First-principles data

1. Sn7TeI12 (R-3): the study of doping limits (r2SCAN+rVV10, against HSE06's band edges) n-type Fermi-level limit below E<sub>C</sub> 1.012 eV, E<sub>F</sub> − E<sub>V</sub> at the p-type doping limit 0.17 eV